DFT results

We ran r2SCAN on trigonal CuZnAsF (P3m1, #156) (at 6 gigapascals) and found that its average DOS within approximately ±0.2 eV of the Fermi level is 0.244 states/eV per atom and its mean Fermi speed is 6.928 10⁵ m/s.
We ran revPBE on SbTe4 (P4/mcc) (-0.75% biaxial strain in the (001) plane) (remark: doubtful) and found that its average DOS within approximately ±0.2 eV of the Fermi level is 0.326 states/eV per atom.
We ran PBE on trigonal TaCrMoC$_{3}$ (P3m1, #156) (biaxial ε$_{∥}$ = +2%, (0001) plane) and found that its average DOS within approximately ±0.2 eV of the Fermi level is 0.446 states/eV per atom, its degree of spin polarisation around E$_{F}$ is -6.53 %, its largest atomic spin magnetic moment is 1.615 Bohr magnetons, its strain-induced change in total energy is 12.38 meV atom⁻¹ and its average in-plane stress (tensile positive) is 9.390 GPa.
When Y2Ni3PCl (R3m) (+2% uniaxial strain along [0001]) is calculated with optB86b-vdW, the average DOS within approximately ±0.2 eV of the Fermi level is 0.503 states/eV per atom.